| Formula | System | Theory | Remark | Result |
|---|---|---|---|---|
| amorphous SiO2 with 4.1 OH per nm² | reaction O-H* + Mo(cht)(CO)3 → O-Mo(CO)3(cht·H)* (Mo(cht)(CO)3 = tricarbonyl(cycloheptatriene)molybdenum) at a full inhibitor layer of (dimethylamino)trimethylsilane (bound by SiMe3(NMe2) + H* → SiC3H9* + C2H7N; 2.8 per nm²), 1.45 nm² cell, gas at 10 Pa | transition-state theory on HSE06-D3(BJ)//r2SCAN+rVV10 | not checked against measurements; an upper limit; from a constrained structure, not a true saddle; one patch of a glass that a learned potential made; the final products' energy is unknown; the slab has a lower form; the true top may be higher; with estimated vibrations | base-10 logarithm of the per-site net rate in s⁻¹ at 150 °C, assuming no competing reactions -23.5; base-10 logarithm of the per-site net rate in s⁻¹ at 250 °C, assuming no competing reactions -19.3; base-10 logarithm of the per-site net rate in s⁻¹ at 350 °C, assuming no competing reactions -16.4 |
| clean (110) facet of W | reaction HfCp(NMe2)3 → C11H22HfN3* + H* (by C-H scission; HfCp(NMe2)3 = (cyclopentadienyl)tris(dimethylamido)hafnium) at a full inhibitor layer of butyl(dimethylamino)dimethylsilane (bound by SiMe2(nBu)(NMe2) → SiC8H20N* + ½ H2; 2.0 per nm²), less one molecule per cell,, 1.48 nm² cell, gas at 10 Pa | transition-state theory on r2SCAN+rVV10 | not checked against measurements; assumes that the H is carried off; from a constrained structure, not a true saddle; the top may be a constrained point on the way into the layer; with estimated vibrations | base-10 logarithm of the per-site net rate in s⁻¹ at 150 °C, assuming no competing reactions 3.0; base-10 logarithm of the per-site net rate in s⁻¹ at 250 °C, assuming no competing reactions 1.8; base-10 logarithm of the per-site net rate in s⁻¹ at 350 °C, assuming no competing reactions 1.0 |
| bare Ru(0001) | reaction HfCp(NMe2)3 → C11H22HfN3* + H* (by C-H scission; HfCp(NMe2)3 = (cyclopentadienyl)tris(dimethylamido)hafnium) at a full inhibitor layer of CF3COOH (bound by CF3COOH → C2O2F3* + ½ H2; 6.3 per nm²), 1.57 nm² cell, gas at 10 Pa | transition-state theory on rev-vdW-DF2//r2SCAN+rVV10 | not checked against measurements; from a constrained structure, not a true saddle; the adsorbed precursor is ionized, so this holds only at about one per cell; the final products' energy is unknown; the inhibitors move aside, over an unknown barrier; with estimated vibrations | base-10 logarithm of the per-site net rate in s⁻¹ at 150 °C, assuming no competing reactions -63.5; base-10 logarithm of the per-site net rate in s⁻¹ at 250 °C, assuming no competing reactions -52.7; base-10 logarithm of the per-site net rate in s⁻¹ at 350 °C, assuming no competing reactions -45.3 |
| amorphous HfO<sub>2</sub> with 6.7 OH/nm² | reaction [C5H7O2]* + MoCl5 → Cl* + [C5H7O2]MoCl4* at a full inhibitor layer of acetylacetone (enol) (bound by Hacac + OH* → C5H7O2* + H2O; 3.3 per nm²), less one molecule per cell,, 1.19 nm² cell, gas at 10 Pa | transition-state theory on HSE06-D3(BJ)//r2SCAN+rVV10 | not checked against measurements; its electronic state is in doubt; one patch of a glass that a learned potential made; the product can fall back, so it assumes a further step that takes 1 s; with estimated vibrations | base-10 logarithm of the per-site net rate in s⁻¹ at 250 °C, assuming no competing reactions -11.8; base-10 logarithm of the per-site net rate in s⁻¹ at 400 °C, assuming no competing reactions -12.3; base-10 logarithm of the per-site net rate in s⁻¹ at 550 °C, assuming no competing reactions -12.5 |
| amorphous Si<sub>3</sub>N<sub>4</sub> with surface densities of 4.3 NH<sub>2</sub> and 4.3 NH per nm² | reaction [C5H7O2]* + Mo(PhEt)2 → [C5H7O2]Mo(PhEt)* + PhEt (Mo(PhEt)2 = bis(ethylbenzene)molybdenum) at a full inhibitor layer of acetylacetone (enol) (bound by Hacac + NH2* → C5H7O2* + NH3; 3.4 per nm²), 1.16 nm² cell, gas at 10 Pa | transition-state theory on rev-vdW-DF2//r2SCAN+rVV10 | not checked against measurements; from a constrained structure, not a true saddle; its edge-sharing tetrahedra may be unusually reactive; its electronic state is in doubt; one patch of a glass that a learned potential made; the products lie above the transition state; the slab has a lower form; with estimated vibrations | base-10 logarithm of the per-site net rate in s⁻¹ at 150 °C, assuming no competing reactions -17.1; base-10 logarithm of the per-site net rate in s⁻¹ at 250 °C, assuming no competing reactions -14.4; base-10 logarithm of the per-site net rate in s⁻¹ at 350 °C, assuming no competing reactions -12.6 |